Calculated properties

r²SCAN predicts that Y3GaSe2 in Immm has a density of states within about 0.2 eV of the Fermi level of 0.205 states/eV per atom.